| Compound | Space group | System | Method | Result |
|---|---|---|---|---|
| MgCdZnSe3 | R3m | - | SevenNet-l3i5+D3(BJ) (machine-learned potential) | volume per atom 25.8 A^3/atom |
| BeMg3Te4 | P-43m | - | r2SCAN meta-GGA | ε(0) 7.8 |
| FrLiHgTeSe | C2221 | - | mBEEF | computed bandgap energy 1.14 eV |
| Rb2H2S | C2/c | - | r2SCAN meta-GGA | average electron effective mass 0.62 mₑ |
| Au5In | C2/m | - | WC | DOS within ~0.2 eV of EF 0.302 states/eV per atom |
| Nb4Rh4Sn3Sb | P-43m | - | HSE06 hybrid DFT | formation energy per atom -0.66 eV atom⁻¹ |
| KLiCu2Br4 | I222 | - | MS-PBEl | formation energy per atom -0.97 eV atom⁻¹ |
| Sc3BC3 | P4/mmm | - | BLYP | DOS within ~0.2 eV of EF 0.284 states/eV per atom |
| CsH2PO3S | Cm | - | MACE-MPA-0 (machine-learned potential) | Hill-averaged shear modulus GH 8.96 GPa; isotropic Young's modulus in the Voigt–Reuss–Hill (VRH) scheme 22.94 GPa; Poisson's ratio from the Hill-averaged bulk and shear moduli 0.280; polycrystalline longitudinal elastic wave velocity vl 3.201 km s⁻¹; transverse sound velocity vt of the polycrystalline aggregate 1.770 km s⁻¹; θD^el 224.7 K |
| SbGa3P2As2 | P3m1 | at 4 GPa | HSE06 hybrid DFT | computed bandgap energy 0.00 eV |
| HgNi | Pm-3m | on the lattice of AuNi | WC | DOS within ~0.2 eV of EF 0.559 states/eV per atom; average Fermi velocity 5.920 10⁵ m/s; maximum site-projected spin moment 0.000 Bohr magnetons |
| AuAg2 | C2/m | - | r2SCAN meta-GGA | DOS within ~0.2 eV of EF 0.244 states/eV per atom |